At the r²SCAN level, CoPtNi₆Si₈ (cobalt platinum nickel silicide) in Pm (-3% biaxial (001) strain at constant perpendicular cell length) shows a DOS near E_F (about ±0.4 eV) of 0.248 states/eV per atom, a ΔE vs. the undeformed cell of 31.07 meV/atom and an average in-plane stress (tensile positive) of -14.14 GPa.
According to r²SCAN, ordered Hf₀.₅Zr₀.₅Pt₆In in I4/mmm ((110)-plane biaxial strain: +1.5%) has a DOS near E_F (about ±0.4 eV) of 0.476 states/eV per atom, a ΔE vs. the undeformed cell of 5.824 meV/atom and an average in-plane stress (tensile positive) of 3.657 GPa.
At the r2SCAN+D3(BJ) level, NbSn₂PtS₈ (niobium tin platinum sulfide) in P2/m shows a DOS near E_F (about ±0.4 eV) of 0.273 states/eV per atom.
According to TM, MnWCr₄ intermetallic in Pmma has a DOS near E_F (about ±0.4 eV) of 0.947 states/eV per atom, a spin polarisation near the Fermi level of -8.04 % and a maximum atom-resolved spin moment of 2.855 μB.
At the GGA-PBEsol level, Ca₇Bi₃O₂ (calcium bismuth oxide) in I4/mmm (in the Sr₇Bi₃O₂ lattice) shows a DOS near E_F (about ±0.4 eV) of 0.518 states/eV per atom, a G_Hill of 13.45 GPa, a Young's modulus (Voigt–Reuss–Hill average) of 32.30 GPa, an elastic tensor component C11 of 34.29 GPa, an elastic tensor component C12 of 11.63 GPa and an elastic tensor component C13 of 12.75 GPa.
According to GGA-PBEsol, Ba₄Rh₂AgAuN₂ in I4/mmm has a DOS near E_F (about ±0.4 eV) of 0.407 states/eV per atom.
At the HSE level, Ta₂WFe intermetallic in P4/mmm (AFM, alternating (110) planes) shows a DOS near E_F (about ±0.4 eV) of 0.667 states/eV per atom, a spin polarisation near the Fermi level of 0.15 % and a maximum atom-resolved spin moment of 2.216 μB.
According to MS0, Nb₃WPt₄Si₄ (niobium tungsten platinum silicide) in Pm has a DOS near E_F (about ±0.4 eV) of 0.510 states/eV per atom.
At the r²SCAN level, Ti₃Bi₂Sb (titanium bismuth antimonide) in Cmcm shows a DOS near E_F (about ±0.4 eV) of 0.687 states/eV per atom.
At the TASK level, SnPt3Te8 in P2/m (-3% biaxial strain in the (010) plane) shows a DOS near E_F (about ±0.4 eV) of 0.288 states/eV per atom.
At the GGA-PBEsol level, Sr₄Sc₂C (strontium scandium carbide) in I4₁/amd (pressure: 3 GPa) shows a DOS near E_F (about ±0.4 eV) of 1.926 states/eV per atom.
At the optB88-vdW level, La4Pb3 in R-3 shows a DOS near E_F (about ±0.4 eV) of 0.835 states/eV per atom.
According to OFR2, Fe₆C₃N₂ in R3̄m (pressure: 6 GPa) has a DOS near E_F (about ±0.4 eV) of 0.735 states/eV per atom.
According to r²SCAN, Sc₄Co₂Sn₅ intermetallic in C2/m (in the Y₄Co₂Sn₅ lattice) has a DOS near E_F (about ±0.4 eV) of 0.627 states/eV per atom.
According to r2SCAN+rVV10, Ag4Cu5Al3 in P3m1 has a DOS near E_F (about ±0.4 eV) of 0.254 states/eV per atom.
According to rVV10, W₂VSnS₈ (tungsten vanadium tin sulfide) in Imm2 (-2.25% biaxial (010) strain at constant perpendicular cell length) has a DOS near E_F (about ±0.4 eV) of 0.265 states/eV per atom, a spin polarisation near the Fermi level of 26.28 %, a maximum atom-resolved spin moment of 1.058 μB, a ΔE vs. the undeformed cell of 13.90 meV/atom and an average in-plane stress (tensile positive) of -5.202 GPa.
According to HSE, Be₈HfSc₃ intermetallic in Fmmm has a DOS near E_F (about ±0.4 eV) of 0.444 states/eV per atom.
At the DFT-LDA level, NbP6O12 in R-3 (+1.2% biaxial strain in the (0001) plane) shows a DOS near E_F (about ±0.4 eV) of 0.280 states/eV per atom.
According to HLE17, Ba₃MnSb₂O₆ in P3̄m1 (pressure: 3 GPa) has a DOS near E_F (about ±0.4 eV) of 0.213 states/eV per atom, a spin polarisation near the Fermi level of 15.35 % and a maximum atom-resolved spin moment of 4.530 μB.
At the HSE level, Zr₄FeN₂ (zirconium iron nitride) in Cmcm (ferromagnetic configuration) shows a DOS near E_F (about ±0.4 eV) of 0.354 states/eV per atom and a spin polarisation near the Fermi level of 16.71 %.
According to rMS-RPBEl, LaWO₄ (lanthanum tungsten oxide) in C2/c ((010)-plane biaxial strain: -1%) has a DOS near E_F (about ±0.4 eV) of 0.411 states/eV per atom.
At the r²SCAN level, AuNi8CuSn2 in P3m1 shows a DOS near E_F (about ±0.4 eV) of 1.006 states/eV per atom.
According to DFT-LDA, Ag₁₂In₃Bi intermetallic in Im3̄m has a DOS near E_F (about ±0.4 eV) of 0.312 states/eV per atom.
According to GGA-PBEsol, FePt₂B (iron platinum boride) in Pnma (in the FeCo₂B lattice) has a DOS near E_F (about ±0.4 eV) of 0.728 states/eV per atom, a spin polarisation near the Fermi level of -16.36 % and a maximum atom-resolved spin moment of 1.213 μB.